Simulation summary

RuGd2O5 (C2/c, no. 15) | DFT-r2SCAN | average volume per atom: 13.2 A^3/atom
Cr2BaAs2 (I4/mmm, no. 139) | DFT-r2SCAN | average volume per atom: 22.6 A^3/atom